First-principles data

When a (100) film of intermetallic AgCu7 (about 7 Å thick, with titanium in place of the outermost silver) is calculated with r2SCAN, the WF is 4.5 eV. When the (10-10) surface of Nb2CuAl3 in P63/mmc (13.3 Å film) is calculated with LDA, the electronic density of states near the Fermi level (within about 0.2 eV) is 0.530 states/eV per atom. When the (110) facet of In2Ti2O7 (indium titanium oxide) in C2/m, monoclinic (5.2-Å-thick slab) is calculated with PBEsol, the ionization energy is 7.1 eV. We ran PBEsol+DMFT on a neutral S_Cu center in Cu2Cr3SbS8 in R-3m, rhombohedral (periodic cell with 28 atoms) and found that its largest lasting magnetic moment of any d shell in the paramagnetic regime is 3.056 μ_B and its largest instantaneous d-shell magnetic moment is 3.303 μ_B. When the (110) surface of Ge3C2 in Imm2 (8.1 Å film) is calculated with LDA (remark: doubtful: it includes the strain energy of another functional's geometry), the surface energy per unit area is 1.9 J/m2. We ran LDA on the (11-20) facet of NaLuSe2 (sodium lutetium selenide) in R-3m, rhombohedral (8.0-Å-thick slab) and found that its ionization energy is 5.2 eV. When a neutral Mn-on-Sb antisite in LiMnSb in P4/nmm (24-atom cell) is calculated with PBEsol, the calculated occupied-unoccupied gap is 0.000 eV. We ran r2SCAN on Mn2Fe2PtNi in Amm2 (remark: doubtful: it relaxed to a cell whose proportions differ from the given one's by over 8%) and found that its net magnetization is 2.4 Bohr magnetons per atom. When a neutral B_i center in intermetallic Sc2NiIn8 in P4/mmm, tetragonal (relative to the pure elements, supercell of 33 atoms) is calculated with HSE06 (remark: doubtful: it includes the strain energy of another functional's geometry), the ΔEf is 2.1 eV. We ran PBEsol on a neutral Ta_Al center (site 2 of 4) in intermetallic TiTaPt2Al4 in Pmm2, orthorhombic (relative to the pure elements, supercell of 32 atoms) and found that its ΔEf is 0.2 eV. We ran rVV10 on a Sb_Ti center in ordered Hf0.8Ti0.2S2 in P-3m1, trigonal (1 out of 4) and found that its substitution energy is 3.4 eV. When a neutral S_Sb center (site 2 of 2) in a sheet of Sb2S3 (antimony(III) sulfide) (supercell of 30 atoms, under sulfur-rich conditions) is calculated with PET-OMat-S (machine-learned potential), the ΔEf is 1.2 eV. When the (11-20) surface of Mg2CdZnSe4 in P3m1 (4.2 Å film) is calculated with r2SCAN, the CBM depth below vacuum is 3.2 eV. When a (001) film of HfTaSi (hafnium tantalum silicide) (~7 Å thick, indexed on the ordered crystal's axes) is calculated with WC, the electronic density of states near the Fermi level (within about 0.2 eV) is 0.595 states/eV per atom. We ran r2SCAN+SOC on the (010) facet of PbCd2ZnSe4 (lead cadmium zinc selenide) in Cm, monoclinic (4.2-Å-thick slab) (remark: doubtful: it includes the strain energy of another functional's geometry) and found that its surface energy per unit area is 0.2 J/m2. When a sheet of Bi2Sb2Ga2Te9 in C2/m, monoclinic (thickness of 2 layers) is calculated with r2SCAN+SOC, the ionization energy is 4.9 eV. We ran SevenNet-l3i5 (machine-learned potential) on a neutral Co_Nb center in intermetallic Nb2Co3Cu in R-3m, rhombohedral (relative to the pure elements, supercell of 24 atoms) and found that its ΔEf is 0.5 eV. When the (001) surface of CaCuO2 in Cmcm (5.7 Å film) is calculated with r2SCAN, the average distance from each atom to its closest neighbor is 1.980 angstrom, the distance between the top and bottom atomic planes of the slab is 3.919 angstrom and the min. internuclear distance is 1.824 angstrom. When an As_S center (site 3 of 4) in RbSbS2 in P-1, triclinic (1 out of 16) is calculated with r2SCAN, the calculated maximum gap around the Fermi energy is 1.329 eV and the calculated occupied-unoccupied gap is 0.634 eV. When TiRu3Al2 in P4/mmm is calculated with PBEsol, the lowest zone-centre optic mode frequency (negative when imaginary) is 121.1 cm-1. When GaIn4BP6 in Cm, monoclinic is calculated with HSE06, the mean nearest-neighbour (NN) distance of indium for a coordination number of 4 is 2.521 angstrom. We ran PBEsol on Ti4AlCNO in Imm2, orthorhombic and found that its V/N is 11 A^3/atom. When a sheet of PtSnV2Se8 (platinum tin vanadium selenide) in C2/m, monoclinic (thickness 1 layer) is calculated with HSE06+D3(BJ) (remark: doubtful), the calculated E_gap is 0.3 eV. When a Mo_Ag center in 2H-metallic silver (1 out of 36) is calculated with r2SCAN (remark: doubtful), the electronic density of states near the Fermi level (within about 0.4 eV) is 0.293 states/eV per atom, the total magnetic moment per cell is 3.405 μ_B and the maximum spin magnetic moment on a single atom is 3.057 μ_B. When the (010) facet of NbVC (niobium vanadium carbide) in C2/m, monoclinic (9.0-Å-thick slab) is calculated with PBEsol, the calculated E_gap is 0.0 eV. We ran HSE06 on an Al_Pt center in intermetallic Pt3In8Ga in Pm-3m, cubic (1 out of 6) and found that its electronic density of states near the Fermi level (within about 0.4 eV) is 0.283 states/eV per atom. When an In_Sr center (10-fold site) in Sr3V2O8 (strontium orthovanadate) in R-3m, rhombohedral (1 out of 6) is calculated with MS0, the calculated occupied-unoccupied gap is 0.000 eV. When a neutral V_Sr center (site 2 of 2) in Sr3HfFe2O9 (strontium hafnium iron oxide) in P-3m1, trigonal (relative to the pure elements, supercell of 45 atoms) is calculated with r2SCAN+rVV10 (remark: doubtful: it includes the strain energy of another functional's geometry), the ΔEf is 8.6 eV. When a neutral Ru-on-Hf antisite in HfRuNiSi2 in I-4m2 (25-atom cell) is calculated with BEEF-vdW, the electronic density of states near the Fermi level (within about 0.4 eV) is 0.520 states/eV per atom. We ran r2SCAN on the (11-20) facet of CsRhSe2 (cesium rhodium selenide) in P-3m1, trigonal (9.7-Å-thick slab) and found that its average distance from each atom to its closest neighbor is 2.701 angstrom, its distance between the top and bottom atomic planes of the slab is 9.630 angstrom and its min. internuclear distance is 2.362 angstrom. We ran PBEsol on Ti8Al2C3N3 in P-3m1 and found that its single-crystal elastic constant C33 is 350.0 GPa, its single-crystal elastic constant C44 is 153.7 GPa and its Poisson's ratio (Hill) is 0.194. When InGa4Al in C2/m is calculated with HSE06 (remark: doubtful: it includes the strain energy of another functional's geometry), the formation enthalpy is 0.1 eV per atom.